We ran DFT (PBE) on GaAl2P3 (space group #9) ((010) in-plane biaxial strain of +1.2%) and found that its longest center-to-vertex distance in the Ga coordination polyhedron is 2.411 Å and its relative change in the (010) interplanar spacing is -0.652 %.